Calculated properties

According to optB86b-vdW, a neutral vacant Au site in rhombohedral Mg4Rh2AuCu [R-3m] (relative to the pure elements, supercell of 32 atoms) (remark: doubtful: it includes the strain energy of another functional's geometry) has a formation energy of 1.50 eV.
According to PBEsol, As substituting for Si (4-fold site) in SrRuSi3 [I4mm] (1 in 27) has a density of states within about 0.4 eV of the Fermi level of 0.488 states/eV per atom.
According to SCAN+rVV10, a (10-10) film of Sr2NiCu (about 7 Å thick (on the ordered crystal's own axes)) (remark: doubtful) has a density of states within about 0.2 eV of the Fermi level of 0.726 states/eV per atom.
According to rVV10, Se substituting for S (site 2 of 3) in In2S3 [Pbam] (1 in 24) has a substitution energy of 0.29 eV.